formula	symmetry	case	functional	DOS near E<sub>F</sub> (about ±0.4 eV) [states/eV per atom]
NiTi<sub>2</sub>B<sub>2</sub>	P4/mbm, no. 127	Fe at the Ni position, 1/8 substitution	r2SCAN meta-GGA	0.563